Computed values

crystal, space group, theory, lowest optical phonon at the zone centre (negative if imaginary) [cm⁻¹]
CdHgTe2, R3m, Stillinger-Weber (force field), 29.46